5-cation-layer CeO₂(111) slab (fluorite, Fm-3m) in vacuum, with 1 × (O replaced by 2 Cl) on each face per 51 Å² cell | r2SCAN+rVV10 (remark: not checked against measurements; the k-mesh can miss a band edge) | ionisation energy (mean of both faces) 7.63 eV | electron affinity (mean of both faces) 5.91 eV | computed band gap (counting any surface states) 1.7 eV
SiO₂(101) surface (α-cristobalite) bearing 4.9 OH/nm² as single silanols, reaction O-Sb(OEt)2* + Se(SiMe3)2 → O-Sb(OEt)(Se(SiMe3))* + SiMe3(OEt) (ligand swap with a co-reactant; following O-H* + Sb(OEt)3 → O-Sb(OEt)2* + EtOH; the grafted Sb is bonded to one O of the surface), 1.63 nm² cell | rev-vdW-DF2//r2SCAN+rVV10 (remark: not checked against measurements) | activation barrier (from the adsorbed state) 0.91 eV | transition-state energy (relative to the separated reactants) 0.21 eV | reverse barrier (from the adsorbed products) 0.75 eV
amorphous indium gallium zinc oxide with an atomic ratio of In:Ga:Zn = 1:4:1, O atom (bonded to 1 In and 2 Ga; to 2 In and 2 Ga without the defect; 2.61 Å from the defect) at an O vacancy (charge 0; the missing O was bonded to 3 Ga; nearest metals Ga at 2.2 Å, Ga at 2.3 Å, Ga at 2.3 Å, Zn at 2.8 Å and Ga at 3.1 Å) | LAK on r2SCAN geometries (remark: such values missed their lab check; a learned potential made the glass; includes a lasting rearrangement of the glass) | quadrupole coupling C_Q of ¹⁷O 3.37 MHz
amorphous indium gallium zinc oxide with an atomic ratio of In:Ga:Zn = 1:2:1, In atom (bonded to 5 O; 2.00 Å from the defect) at an O vacancy (charge +2; the missing O was bonded to 1 In and 2 Zn; nearest metals Zn at 2.0 Å, In at 2.0 Å, Zn at 2.1 Å, Ga at 3.5 Å and In at 3.7 Å) | LAK on r2SCAN geometries (remark: such values missed their lab check, which had only other elements; a learned potential made the glass; includes a lasting rearrangement of the glass; the sign means little, as η is near 1) | quadrupole coupling C_Q of ¹¹⁵In -306 MHz
ZnO(0001) (wurtzite, hydroxylated, 5.6 bridging OH/nm²), surface O atom (bonded to H and 2 Zn; donating an H bond to O; 0.1 Å above the adsorbate-free surface's top heavy atom) beside intact adsorbed H2O, coverage 0.92 per nm² | r2SCAN+rVV10 (remark: the slab has an unscreened polarization field; a bond of the surface opens) | bond length O-H 0.97 Å | bond length O-Zn 2.03 Å | hydrogen-bond length from H to its acceptor (donated to O) 2.05 Å
TiN in No. 225, Ir impurity, rich limits set by the pure elements or spontaneous vacancies, ignoring other compounds | r2SCAN meta-GGA (remark: not checked against measurements) | equilibrium activation energy of diffusion as an interstitial, from its most stable site (Ti-rich) 6.55 eV | equilibrium activation energy of diffusion as an interstitial, from its most stable site (N-rich) 7.80 eV
rutile GeO₂ in No. 136, Cd_Ge center, charge -1, spin 1/2, about D2h symmetry, nucleus: Ge with 6 O at 1.83 to 1.93 Å, 2.92 Å from the atom with the most spin, mean of 2 alike | PBEsol on HSE06 geometries | quadrupole coupling eQVzz/h of ⁷³Ge -26.9 MHz | net spin on the atom (in its Voronoi cell) -0.001 electrons
aqueous [TiCl5(H2O)]²⁻, octahedral, doublet | ωB97M-V/SMD//B3LYP-D4 with no outer waters | lowest Wiberg bond order from Ti to Cl 0.50 | highest Wiberg bond order from Ti to Cl 0.62 | Wiberg bond order from Ti to water 0.26
clean AlN(101̄0) surface, surface Al atom (bonded to H and 3 N; 0.1 Å above the adsorbate-free surface's top heavy atom) beside reacted SiH3(NMe2) (split into C2H8NSi (on Al and N) and H (on Al)), coverage 1.08 per nm² | r2SCAN ΔSCF on r2SCAN+rVV10 geometries (remark: its lab check passed, but had no case like this; other products may be lower) | core-level Al 2p3/2 binding-energy shift (relative to the substrate's own line) 0.50 eV | initial-state part of the Al 2p3/2 shift (relative to the substrate's own line) 0.34 eV | final-state (screening) part of the Al 2p3/2 shift (relative to the substrate's own line) 0.16 eV
monoclinic ZrO2 in P21/c, C on O's site next to Ga on Zr's site, charge 0, spin 1/2, on the O site with 3 Zr at a mean 2.09 Å, about C1 symmetry, nucleus: O with 1 C at 1.43 Å and 3 Zr at 2.17 to 2.30 Å, 1.43 Å from the atom with the most spin | PBEsol on HSE06 geometries (remark: this charge is never the stable one) | isotropic ¹⁷O hyperfine coupling a -3.14 MHz | axial ¹⁷O hyperfine coupling b (A∥ = a + 2b) -14.9 MHz | quadrupole coupling eQVzz/h of ¹⁷O -5.98 MHz | net spin on the atom (in its Voronoi cell) 0.096 electrons
ZrN(100) surface carrying 19.1 adsorbed fluorine atoms per nm², with no adsorbates beforehand, reaction F(g) → F(surface), 0.84 nm² cell | rev-vdW-DF2//r2SCAN+rVV10 (remark: not checked against measurements; a rebuilt layer, which a real surface needn't reach; the slab may be too thin) | mean reaction energy (from zero up to this coverage) -5.37 eV
interstitial H near the interface of amorphous Y2O3 on amorphous SiO2, 3.8 Å into the amorphous Y2O3 from interface 1, bonded to 1 O at charge +2, bonded to 3 Y at charge -1 | HSE06 hybrid DFT (remark: one site in one model; the H stays a proton, with its electrons on the stack's own atoms; this method missed its lab check) | isotropic Y-89 hyperfine coupling of the atom with the most spin (charge state 0) -68.9 MHz
a free-standing (101) film of 6 cation layers cut from tetragonal (P42/nmc) Hf0.5Zr0.5O2, indexed on a 3.6 × 3.6 × 5.2 Å cell, Hf and Zr in alternate planes, bare, doped with 2 Ga for Hf and 1 O vacancy per 45 Å² cell, dopants in the outermost cation layer | PBEsol on r2SCAN+rVV10 geometries (remark: the same calculation in r2SCAN+rVV10 missed its lab check; the doped film is only metastable; the doped film is only metastable with the dopants in the middle) | segregation energy from the film's middle (negative if favorable) -0.553 eV per Ga
non-crystalline In-Ga oxide of metal composition In:Ga = 1:2, Ga atom (bonded to 5 O; 3.71 Å from the defect) at an O vacancy holding one H (charge +1; as H on metal; the missing O was bonded to 1 In and 2 Ga; nearest metals Ga at 1.7 Å, In at 2.0 Å, Ga at 2.6 Å, Ga at 3.3 Å and In at 3.4 Å) | LAK on r2SCAN geometries (remark: such values missed their lab check; a learned potential made the glass) | quadrupole coupling C_Q of ⁷¹Ga 12.0 MHz
BSG oxide with a 4:15 B-to-Si atomic ratio (simulation cell Si₃₀B₈O₇₂), one H2O molecule, at one cell's bottleneck, centred 2.09 Å from the nearest atom of the undisturbed glass, closest contact H to O 1.78 Å, at the transition state | r2SCAN+rVV10 (remark: the glass is a bond-switching model; what the saddle joins is unconfirmed; the barrier is only a lower bound for its path; a lower path may be missing) | harmonic wavenumber of the guest with the glass held still (7th highest mode) 340 cm-1 | harmonic wavenumber of the guest with the glass held still (8th highest mode) 320 cm-1
non-crystalline Ga-Zn oxide of metal composition Ga:Zn = 5:1, Ga atom (bonded to 6 O; to 5 O without the defect; 3.97 Å from the defect) at interstitial H (charge -1; as a hydroxyl; nearest metals Ga at 2.4 Å, Ga at 2.5 Å, Ga at 2.5 Å, Ga at 2.6 Å and Zn at 2.6 Å) | LAK on r2SCAN geometries (remark: such values missed their lab check; a learned potential made the glass; metals trap two of the electrons; includes a lasting rearrangement of the glass) | quadrupole coupling C_Q of ⁷¹Ga -16.9 MHz
zircon-type ZrSiO₄, (Hᵢ + P_Si) complex, in its lowest form at each charge | HSE06 hybrid DFT (remark: it may have changed its form; not checked against measurements) | transition level above the valence band top at a hydrostatic volume change of -1.5% (0/-2) 5.962 eV
OH/H-terminated Si(100)-(2×1) (one of each per dimer, all OH on the same side of the dimer row), surface Si atom (bonded to O and 2 Si, and to Cl of the adsorbate; 1.5 Å below the adsorbate-free surface's top heavy atom) beside reacted PCl3 (split into Cl2P (on Si) and Cl (on Si)), coverage 0.85 per nm² | r2SCAN+rVV10 (remark: the surface is metastable, as it has a lower form; other products may be lower) | bond length Si-O 1.65 Å | shortest bond length Si-Si 2.33 Å | longest bond length Si-Si 2.35 Å | bond length Si-Cl (to the adsorbate) 2.10 Å
V_O–2H complex near the interface of a-SiO₂ on a-InGaZnO₄, 3.1 Å into the amorphous InGaZnO4 from interface 2 | HSE06 hybrid DFT (remark: one site in one model; a lower structure may be missing; the passivant doesn't stay bonded at the defect; an unsure charge correction; not checked against measurements) | binding energy (positive if bound) relative to 2 free H atoms (Fermi level at the VBM of amorphous InGaZnO4) 10.31 eV | binding energy (positive if bound) relative to 2 free H atoms (Fermi level at mid-gap of amorphous InGaZnO4) 7.69 eV
HfZrO4 in Pc, N on O's site next to Y on Zr's site, polar orthorhombic phase, Hf and Zr in alternate (001) planes, charge +1, spin 1/2, on the O site with 2 Hf and 1 Zr at a mean 2.11 Å, about C1 symmetry, nucleus: O with 1 N at 1.36 Å, 1 Hf at 2.10 Å and 1 Zr at 2.26 Å, 1.36 Å from the atom with the most spin | r2SCAN on HSE06 geometries (remark: in a test radical the isotropic part was over 25% off the all-electron value) | isotropic ¹⁷O hyperfine coupling a -34.6 MHz | axial ¹⁷O hyperfine coupling b (A∥ = a + 2b) -38.8 MHz
NbN in No. 187, vacancy-mediated Re diffusion, on Nb's site, paired with a vacancy of Nb, rich limits set by the pure elements or spontaneous vacancies, ignoring other compounds | RPBE on r2SCAN geometries (remark: the same calculation in r2SCAN missed its lab check; diffusion in real samples may be far faster) | activation energy of diffusion with equilibrium vacancies (Nb-rich) 5.94 eV | activation energy of diffusion with equilibrium vacancies (N-rich) 4.03 eV
amorphous Si₄₄O₆₆ cell representing SiOₓ at x = 1.5, reaction Si-O + H2 → Si-H + H-O of one molecule with one Si-O bond, at one 1.65 Å bond picked for a low product, with the attacked Si bonded to 2 O and 2 Si, and the leaving O to 2 Si at an angle of 153° to the bond | transition-state theory on r2SCAN+rVV10 (remark: not checked against measurements; the glass is a bond-switching model; may be several orders of magnitude too high; no tunnelling or back reaction) | log10 of the rate constant in s⁻¹ (once the molecule is beside the bond, 25 °C) -21.4 | log10 of the rate per bond in s⁻¹ (in equilibrium with the gas at 1 bar, 25 °C) -28.5
reaction H₂* → 2 H* on I-precovered (6.0 nm⁻²), Al/Sc-terminated Al₃Sc(111), 1.16 nm² cell | rev-vdW-DF2 (remark: not checked against measurements) | reaction energy (each species adsorbed separately) -0.56 eV
non-crystalline In-Ga oxide of metal composition In:Ga = 2:1, In atom (neighbours O at 2.12, 2.17, 2.20, 2.23 and 2.48 Å; H at 1.83 Å; nearest metal In at 3.23 Å; 1.83 Å from the defect) at interstitial H (charge -1; as H on metal; nearest metals In at 1.8 Å, In at 2.0 Å, In at 3.0 Å, In at 3.4 Å and Ga at 3.5 Å) | LAK ΔSCF on r2SCAN geometries (remark: not checked against measurements; a learned potential made the glass; usually not the lowest form at this charge; includes a lasting rearrangement of the glass; without the cell's charged background, about 0.2 eV higher per unit of positive charge) | core-level In 3d binding-energy shift (relative to its element's mean in the defect-free film) 0.14 eV
bare rutile TiO2(110), reaction AlMe3 → AlMe2* + Me* (dissociative adsorption), 1.15 nm² cell | ωB97M-V//r2SCAN+rVV10 (remark: r2SCAN+rVV10 missed its lab check on barriers; a barrierless path may exist; other bonds change too; sensitive to the slab's thickness) | reverse barrier 0.71 eV
C in an interstitial site of the (112) symmetric tilt grain boundary about [11̄0] in θ-CuAl₂, one solute atom per 0.83 nm² | RPBE (remark: not checked against measurements; may depend strongly on the coverage; the fracture surfaces are metastable) | Rice-Wang change in the work of separation per solute atom (negative if embrittling) (solute at its most stable site on either fracture surface) -0.09 eV
Ni₂Si in No. 62, Be_Ni center, the lowest of the inequivalent sites, rich limits set by the pure elements or spontaneous vacancies, ignoring other compounds | PBEsol on r2SCAN geometries (remark: not checked against measurements) | solution energy (Ni-rich, Be from bulk Be) 0.78 eV | solution energy (Si-rich, Be from bulk Be) -0.15 eV
CH₂CCHC on Ir(111) with 3.9 preadsorbed C atoms per nm², 1.03 nm² cell | r2SCAN+rVV10//rev-vdW-DF2 (remark: the same calculation in rev-vdW-DF2 missed its lab check on clean surfaces; the search may have missed a lower arrangement of the layer) | formation energy (against CH4(g) and H2(g)) 4.72 eV | change in adsorption energy from the clean surface (positive if weaker) 0.89 eV
clean Cu(111), surface Cu atom (bonded to H and 9 Cu; 0.1 Å above the adsorbate-free surface's top heavy atom; one of 3 alike) beside the adsorbed product of the step BH3 → BH2* + H*, coverage 1.14 per nm² | r2SCAN ΔSCF on r2SCAN+rVV10 geometries (remark: its lab check passed, but had no case like this; the product may have lower forms) | core-level Cu 2p3/2 binding energy (from the Fermi level, calibrated to one measured line) 932.68 eV | core-level Cu 2p3/2 binding-energy shift (relative to the substrate's own line) -0.12 eV | initial-state part of the Cu 2p3/2 shift (relative to the substrate's own line) -0.16 eV | final-state (screening) part of the Cu 2p3/2 shift (relative to the substrate's own line) 0.04 eV
amorphous In-Ga oxide (In:Ga = 1:5), O atom (bonded to 3 Ga; 3.28 Å from the defect) at an O vacancy holding one H (charge -1; as H on metal; the missing O was bonded to 3 Ga; nearest metals Ga at 1.8 Å, Ga at 1.8 Å, Ga at 2.6 Å, Ga at 3.4 Å and Ga at 3.5 Å) | r2SCAN meta-GGA (remark: not checked against measurements; a learned potential made the glass; metals trap two of the electrons, and in HSE06 such forms are almost never as stable as charge +1; includes a lasting rearrangement of the glass; without the cell's charged background, about 0.2 eV higher per unit of positive charge; with the core hole its sign may differ) | initial-state O 1s binding-energy shift (relative to its element's mean in the defect-free film) -0.09 eV | initial-state O 1s binding-energy shift (relative to the same atom without the defect) -0.14 eV
alpha-Al2O3 in R-3c, Hf on Al's site next to Si on Al's site, charge +1, spin 1/2, about C3 symmetry, nucleus: Si with 3 O at 1.68 Å, part of the defect and with the most spin | HSE06 hybrid DFT (remark: this charge is never the stable one; the isotropic part lacks core polarization) | isotropic ²⁹Si hyperfine coupling a -1336 MHz | axial ²⁹Si hyperfine coupling b (A∥ = a + 2b) -48.6 MHz
Zn/Si co-substituted wurtzite Al₀.₆₇Sc₀.₃₃N with cation-site fractions of 4.17% Zn and 4.17% Si, stress-free, one quasi-random Al28Sc16Si2Zn2N48 cell, uniform polarization reversal through the layered hexagonal structure | r2SCAN+rVV10 | mean travel of the anions relative to the cations 1.071 Å | effective charge of an anion over its travel -3.02 e